Crystal & Space group & Case & Functional & Remark & Result \\
\hline
Ca3TeO6 & R-3 & at 600 K & r²SCAN & - & median free path (heat carriers) 27 nm; median speed (heat carriers) 3.3 km/s; median lifetime (heat carriers) 7.2 ps \\
hexagonal HoMgIn & P-62m, hexagonal & electron carriers & r²SCAN+SOC & The undoped crystal's own electrons and holes change the coefficient by 10 μV/K or more up to 10²¹ per cm³ at 300 K, up to 10²¹ at 600 K and up to 10²¹ at 900 K, and the second set's often at heavier doping and lower temperature too. Those values hang on the overlap, and on giving electrons and holes the same relaxation time. r2SCAN can close a real gap. In the DFT code and without spin-orbit coupling, HSE06 gives these bands no gap & Seebeck coefficient at 900 K (doping 1e+18 per cm³) -28 μV/K; Seebeck coefficient at 900 K (doping 1e+19 per cm³) -28 μV/K; Seebeck coefficient at 900 K (doping 1e+20 per cm³) -30 μV/K; Seebeck coefficient at 900 K (doping 1e+21 per cm³) -40 μV/K \\
trigonal HoH3 & - & - & HSE06 & - & undoped conductivity over relaxation time (300 K) 0.025 ×10¹⁸ per Ω m s; undoped conductivity over relaxation time (600 K) 0.39 ×10¹⁸ per Ω m s; undoped conductivity over relaxation time (900 K) 1.2 ×10¹⁸ per Ω m s \\
cubic Ga3AlN4 & P-43m, cubic & - & r²SCAN & - & band gap's slope at 300 K (by thermal expansion) -0.09 meV/K; band gap's zero point shift (by thermal expansion) -57 meV; band gap's shift at 300 K (by thermal expansion) -68 meV \\